Calculated properties

At the r2SCAN level, CCuNSe (space group P63mc, hexagonal) shows a heat of formation of 0.26 eV/atom.

At the r2SCAN+rVV10 level, Na2O3Te (space group P21/c, monoclinic) shows a calculated band gap of 3.60 eV.